First-principles data

- C1 Ge2 Si3 (P-4m2, no. 115): PBEsol formation energy 0.27 eV/atom
- Co1 Fe6 Ni1 (Cmmm, no. 65): PET-OMat-S (machine-learned potential) formation energy 0.00 eV/atom
- C1 Ga2 Hf6 (P4/mmm, no. 123): r²SCAN formation energy -0.43 eV/atom
- KPdF3 (Pm-3m): PET-MAD-S 1.6 (machine-learned potential) formation energy -2.07 eV/atom
- As1 Br1 Ca3 Cl2 (P4/mmm, no. 123): revTPSS formation energy -2.02 eV/atom
- Ca1 Ge4 O10 Sr1 (P1, no. 1): r²SCAN formation energy -2.30 eV/atom
- Au2CoSn (Fm-3m): r²SCAN (remark: not the ground state; doubtful) formation energy 0.21 eV/atom
- NaCu2VSe4 (P-42m): vdW-DF3-opt1 (remark: doubtful: it includes the strain energy of another functional's geometry) formation energy -0.55 eV/atom
- Ba2 Ca1 Te3 (P-3m1, no. 164): vdW-DF-cx formation energy -1.88 eV/atom
- Br3 Cd3 Sb1 (Pm-3m, no. 221): r²SCAN formation energy -0.70 eV/atom
- Al12 Au1 Pt1 Sr2 (I4/mmm, no. 139): PET-OMAD-S (machine-learned potential) formation energy -0.37 eV/atom
- Co2 Fe5 Ni5 (C2/m, no. 12): optPBE-vdW (remark: doubtful: it includes the strain energy of another functional's geometry) formation energy 0.00 eV/atom
- Ga2 Mg1 Mn1 Ru4 (P4/mmm, no. 123): LDA formation energy -0.13 eV/atom
- Mn1 S2 Se4 Ta2 (P3m1, no. 156): rev-vdW-DF2 formation energy -0.68 eV/atom
- Cd4 Pb1 S3 Te2 (I4/mmm, no. 139): PBEsol formation energy -0.38 eV/atom
- Ag1 Po2 Y1 (Imma, no. 74): PBEsol formation energy -0.55 eV/atom
- Cl1 Cs1 S3 (R3m, no. 160): PBEsol+D3(BJ) (remark: doubtful: it includes the strain energy of another functional's geometry) formation energy -0.50 eV/atom
- Ni2AgCu2In (P-6m2): r²SCAN-L (remark: doubtful: it includes the strain energy of another functional's geometry) formation energy 0.17 eV/atom
- Ba1 Co1 La1 Mg2 (P4/mmm, no. 123): SevenNet-l3i5 (machine-learned potential) formation energy 0.04 eV/atom
- Ga8Bi4As3Sb (P3m1): HSE06 (remark: doubtful: it includes the strain energy of another functional's geometry) formation energy -0.15 eV/atom
- Ba1 Hf1 Se3 (P6_3/mmc, no. 194): LDA (remark: doubtful: it includes the strain energy of another functional's geometry) formation energy -1.60 eV/atom
- Fe2 Se4 Sr1 (I4/m, no. 87): PBEsol formation energy -0.66 eV/atom
- Hg2 Pb1 S3 (P-3m1, no. 164): LDA (remark: doubtful: it includes the strain energy of another functional's geometry) formation energy -0.29 eV/atom
- Hf5 W4 (I4/mmm, no. 139): PET-OMAD-S (machine-learned potential) formation energy 0.08 eV/atom
- Ge1 Pb1 Pt10 (Pmmm, no. 47): PBEsol formation energy -0.07 eV/atom
- C2 Ni1 Sc1 (P4/nmm, no. 129): HSE06 formation energy -0.34 eV/atom
- Zr4Ti4CdAg3 (I4mm): rVV10 formation energy -0.06 eV/atom
- Fe4 V3 (I4/mmm, no. 139): GAM (remark: doubtful: it includes the strain energy of another functional's geometry) formation energy 0.02 eV/atom
- Hg3 S6 Se2 Zn5 (P3m1, no. 156): AM05 (remark: doubtful: it includes the strain energy of another functional's geometry) formation energy -0.45 eV/atom
- Ni2NbGe2 (I4/mmm): rev-vdW-DF2 (remark: doubtful: it includes the strain energy of another functional's geometry) formation energy -0.26 eV/atom
- Ca2 S2 Se1 Te1 (Pmm2, no. 25): MS-PBEl (remark: doubtful: it includes the strain energy of another functional's geometry) formation energy -1.27 eV/atom
- CdBe3Se2Te2 (R3m): HSE06 formation energy -0.62 eV/atom